DFT results

BaIr2GaB (I4mm) | DFT-r2SCAN | quadrupole coupling size (Ir): 798 MHz | highest NQR line (Ir): 405 MHz
ZrFe4B2 (P4_2/mnm) | r²SCAN + spin-orbit coupling | orbital moments (spins along c, Zr): -0.015 μB | orbital moments (spins along c, Fe): 0.052 μB | orbital moments (spins along c, B): -0.003 μB | orbital moments (spins along a, Zr): -0.015 μB | orbital moments (spins along a, Fe): 0.050 μB | orbital moments (spins along a, B): -0.003 μB